First-principles data

Crystal & Space group & Case & Theory & Result \\
\hline
CsHgSbCl$_6$ & #149 & - & r2SCAN+rVV10 & magnitude of C$_Q$(Hg) 1.51 MHz; highest zero-field quadrupole resonance frequency of the Hg nuclei 0.753 MHz \\
MgAu$_2$Zn intermetallic & #123 & - & r²SCAN & magnitude of C$_Q$(Au) 40.7 MHz; highest zero-field quadrupole resonance frequency of the Au nuclei 20.4 MHz \\
Y3InS & Cmcm & - & r2SCAN+rVV10 & magnitude of C$_Q$(S) 2.45 MHz; highest zero-field quadrupole resonance frequency of the S nuclei 1.29 MHz \\
Ca2IrO4 & Pbca & 193Ir Mössbauer spectrum & r²SCAN & QS(Ir) -3.08 mm/s; Ir-site V$_{zz}$ -18.8 ×10²¹ V/m²; η of the EFG at Ir 0.62 \\